First-principles data

Task: estimate the HISS result for a vacancy–Zn defect pair (v_Ga–Zn_Ga) in ZnGaInO4 [P2/m] (with its cations ordered, net spin 1 μB at charge -1 and 0 μB at charge -2) (remark: one charge is never the lowest (negative U); the spin is unsure; the pair isn't bound at some charges; such values missed their lab check).
Answer: vertical photoionization energy (electron release from charge -2) 2.90 eV and vertical emission energy if radiative (hole capture at charge -2) 1.15 eV

Task: estimate the HSE06 result for a Li–Sr defect pair (Li_i–Sr_Hf) in monoclinic HfO2 [P2_1/c] (net spin 0 μB at charge +1 and 1 μB at charge 0) (remark: one charge is never the lowest (negative U); the host also self-traps holes; such energies were too low in their lab check).
Answer: vertical photoionization energy (hole release from charge +1) 5.58 eV

Q: What does r²SCAN give for a vacancy–Ca defect pair (v_O–Ca_Ga) in beta-Ga2O3 [C2/m] (on the Ga site with 4 O neighbours at a mean 1.84 Å and the O site with 3 Ga neighbours at a mean 1.91 Å, net spin 1 μB at charge +2 and 0 μB at charge +1, in a metastable form at charge +1) (remark: one charge would lose its carrier to a band; the host also self-traps holes; such energies were too low in their lab check)?
A: The vertical photoionization energy (hole release from charge +2) is 0.92 eV.

Task: estimate the r²SCAN result for Al on Si's site next to O on N's site in beta-Si3N4 [P63/m] (on the N site with 3 Si neighbours at a mean 1.73 Å, net spin 0 μB at charge 0 and 1 μB at charge -1) (remark: one charge is never the lowest (negative U); such energies were too low in their lab check).
Answer: vertical photoionization energy (electron release from charge -1) 3.74 eV and vertical emission energy if radiative (hole capture at charge -1) 1.25 eV

Q: What does r²SCAN give for a Si-on-Y substitution in C-type Y2O3 (on the Y site with 6 O neighbours at a mean 2.28 Å, net spin 1 μB at charge 0 and 0 μB at charge -1, in a metastable form at charge -1) (remark: one charge is never the lowest (negative U); a lower electronic state was found; one charge would lose its carrier to a band; such energies were too low in their lab check)?
A: The vertical photoionization energy (electron release from charge -1) is 0.63 eV.

Q: What does HISS give for an Y-on-Zr substitution in ZrHfO4 [Pc] (net spin 2 μB at charge +1 and 1 μB at charge 0) (remark: the same atoms are lower as another defect; the host also self-traps holes; such values missed their lab check)?
A: The vertical photoionization energy (hole release from charge +1) is 2.34 eV.

Q: What does r²SCAN give for a Co-on-In substitution in c-In2O3 (on the In site with 6 O neighbours at a mean 2.18 Å, net spin 1 μB at charge +1 and 2 μB at charge 0, in a metastable form at charge 0) (remark: a lower electronic state was found; such energies were too low in their lab check)?
A: The vertical photoionization energy (electron release from charge 0) is 1.36 eV.

Task: estimate the HISS result for an O–N defect pair (O_C–N_C) in 4H-SiC (on the hexagonal site of C and the quasi-cubic site of C, net spin 1 μB at charge 0 and 0 μB at charge -1, in a metastable form at charge 0) (remark: one charge is never the lowest (negative U); it has rearranged away from the named sites; such values missed their lab check).
Answer: vertical photoionization energy (electron release from charge -1) 1.31 eV and vertical emission energy if radiative (hole capture at charge -1) 2.37 eV

Q: What does HISS give for a Te–Sb defect pair (Te_Si–Sb_Si) in diamond cubic Si (net spin 0 μB at charge +1 and 1 μB at charge 0) (remark: it has rearranged away from the named sites; depends on the cell's size; such values missed their lab check)?
A: The vertical photoionization energy (electron release from charge 0) is 0.10 eV, the vertical emission energy if radiative (hole capture at charge 0) is 1.31 eV and the vertical photoionization energy (hole release from charge +1) is 1.38 eV.

Q: What does DD-r2SCAN give for Sb on Al's site in rhombohedral LaAlO3 [R-3c] (net spin 1 μB at charge +1 and 0 μB at charge 0) (remark: one charge is never the lowest (negative U); such values missed their lab check)?
A: The vertical photoionization energy (electron release from charge 0) is 3.37 eV and the vertical emission energy if radiative (hole capture at charge 0) is 2.87 eV.

Q: What does HSE06 give for Au on Sn's site in rutile SnO2 [P42/mnm] (net spin 1 μB at charge 0 and 2 μB at charge -1) (remark: the spin is unsure; such energies were too low in their lab check)?
A: The vertical photoionization energy (electron release from charge -1) is 1.34 eV and the vertical emission energy if radiative (hole capture at charge -1) is 1.52 eV.

Task: estimate the DD-r2SCAN result for a vacancy–Na defect pair (v_O–Na_Zn) in wurtzite ZnO (net spin 1 μB at charge 0 and 0 μB at charge -1) (remark: one charge is never the lowest (negative U); such values missed their lab check).
Answer: vertical photoionization energy (electron release from charge -1) 2.01 eV and vertical emission energy if radiative (hole capture at charge -1) 1.34 eV

Task: estimate the HSE06 result for an Ag-on-Zr substitution in monoclinic ZrO2 (net spin 1 μB at charge 0 and 0 μB at charge -1) (remark: one charge is never the lowest (negative U); the same atoms are lower as another defect; the host also self-traps holes; such energies were too low in their lab check).
Answer: vertical photoionization energy (hole release from charge 0) 2.57 eV

Q: What does HISS give for a native B interstitial in zinc blende BN (net spin 0 μB at charge +3 and 1 μB at charge +2) (remark: one charge is never the lowest (negative U); such values missed their lab check)?
A: The vertical photoionization energy (electron release from charge +2) is 5.40 eV and the vertical emission energy if radiative (hole capture at charge +2) is 1.26 eV.

Q: What does r²SCAN give for N on O's site in anatase TiO2 [I41/amd] (net spin 1 μB at charge +2 and 0 μB at charge +1, in a metastable form at charge +1) (remark: one charge is never the lowest (negative U); it has rearranged away from the named sites; a lower electronic state was found; such energies were too low in their lab check)?
A: The vertical photoionization energy (electron release from charge +1) is 1.68 eV.

Q: What does HSE06 give for Sb on In's site in zinc-blende InP [F-43m] (net spin 1 μB at charge +1 and 0 μB at charge 0) (remark: such energies were too low in their lab check)?
A: The vertical photoionization energy (electron release from charge 0) is 0.38 eV, the vertical emission energy if radiative (hole capture at charge 0) is 0.97 eV and the vertical photoionization energy (hole release from charge +1) is 1.35 eV.

Q: What does r²SCAN give for an O–vacancy defect pair (O_i–v_Ge) in zinc blende SiGe [F-43m] (an ordered alloy, net spin 1 μB at charge -1 and 0 μB at charge -2) (remark: the same atoms are lower as another defect; such energies were too low in their lab check)?
A: The vertical photoionization energy (electron release from charge -2) is 0.25 eV and the vertical emission energy if radiative (hole capture at charge -2) is 0.53 eV.

Task: estimate the HISS result for a Ge-on-Si substitution in sinoite (Si2N2O) (net spin 1 μB at charge -1 and 0 μB at charge -2) (remark: one charge is never the lowest (negative U); it has rearranged away from the named sites; the same atoms are lower as another defect; such values missed their lab check).
Answer: vertical photoionization energy (electron release from charge -2) 4.24 eV and vertical emission energy if radiative (hole capture at charge -2) 3.19 eV

Q: What does HSE06 give for W on Al's site in wurtzite AlN [P63mc] (net spin 4 μB at charge -1 and 5 μB at charge -2) (remark: such energies were too low in their lab check)?
A: The vertical photoionization energy (electron release from charge -2) is 1.42 eV and the vertical emission energy if radiative (hole capture at charge -2) is 4.18 eV.

Q: What does DD-r2SCAN give for Mo on Ga's site in zinc-blende GaAs [F-43m] (net spin 1 μB at charge 0 and 0 μB at charge -1) (remark: the spin is unsure; such values missed their lab check)?
A: The vertical photoionization energy (electron release from charge -1) is 0.16 eV, the vertical emission energy if radiative (hole capture at charge -1) is 1.19 eV and the vertical photoionization energy (hole release from charge 0) is 1.32 eV.

Task: estimate the HSE06 result for interstitial Al in alpha-Al2O3 [R-3c] (net spin 0 μB at charge +1 and 1 μB at charge 0, in a metastable form at charge +1) (remark: a lower electronic state was found; such energies were too low in their lab check).
Answer: vertical photoionization energy (electron release from charge 0) 3.39 eV and vertical emission energy if radiative (hole capture at charge 0) 4.73 eV

Q: What does DD-r2SCAN give for Pd on Mg's site in MgO [Fm-3m] (net spin 1 μB at charge -1 and 0 μB at charge -2) (remark: such values missed their lab check)?
A: The vertical photoionization energy (electron release from charge -2) is 2.99 eV, the vertical emission energy if radiative (hole capture at charge -2) is 5.64 eV and the vertical photoionization energy (hole release from charge -1) is 8.62 eV.

Q: What does HISS give for Sn on Ga's site next to interstitial H in wurtzite GaN [P63mc] (net spin 0 μB at charge +2 and 1 μB at charge +1, in a metastable form at charge +2) (remark: one charge is never the lowest (negative U); the pair isn't bound at some charges; such values missed their lab check)?
A: The vertical photoionization energy (electron release from charge +1) is 2.85 eV and the vertical emission energy if radiative (hole capture at charge +1) is 1.21 eV.